DFT results

PBEsol run on C11b Cr2Al(110) surface, film thickness 6.2 Å (remark: doubtful) finished: calculated band gap = 0.00 eV